Calculated properties

Crystal  Symmetry  Case  measured  Theory  Remark  Surface energy [J/m2]
Al4Ni3Pt  Cmmm, #65  (1 0 0) surface, 5.8 Å thick  -  PET-OMat-S (machine-learned potential)  -  1.96
AsGa3PSb  Cm, #8  (0 1 0) surface, 6.2 Å thick  -  r²SCAN+D3(BJ)  doubtful: it includes the strain energy of another functional's geometry  0.84
CdO  Fm-3m  (001) surface, 4.8 Å film  CdO (Fm-3m): mean surface energy = 0.5 J/m² (rough surface enthalpy from heat of dissolution of powder, heat of solution calorimetry)  optB86b-vdW  doubtful: it includes the strain energy of another functional's geometry  0.87
L12 Pt3Sc  -  (1 1 1) surface, 4.6 Å thick  -  GGA-PBE  -  1.66
PtSn3Te8  P-3m1, #164  (10-10) surface, 7.4 Å thick  -  GGA-PBEsol  doubtful: it includes the strain energy of another functional's geometry  0.39
TiSiO4 (titanium orthosilicate)  C2/m, #12  (1 0 0) surface, 13.3 Å thick  -  MACE-MPA-0 (machine-learned potential)  -  0.83
Cu (copper)  -  (0 0 1) surface, 5.5 Å thick  Cu (Fm-3m): mean surface energy = 1.72 J/m² (solid at melting point)  SevenNet-0 (machine-learned potential)  -  1.45
disodium sulfate-V  -  (0 1 0) surface, 11.9 Å thick  -  WC  doubtful: it includes the strain energy of another functional's geometry  0.52
WMoSi4  P4/mmm  (110) surface, 4.5 Å film  -  PET-OMat-S (machine-learned potential)  -  2.03
Y2O2Te (yttrium oxytelluride)  I4/mmm, #139  (1 0 0) surface, 5.8 Å thick  -  DFT-LDA  doubtful: it includes the strain energy of another functional's geometry  1.49
O4RuW  Cmmm, #65  (0 1 0) surface, 6.8 Å thick  -  vdW-DF-C09  doubtful: it includes the strain energy of another functional's geometry  1.53
C49 titanium disilicide  -  (0 0 1) surface, 7.1 Å thick  -  GGA-PBE  doubtful: it includes the strain energy of another functional's geometry  1.67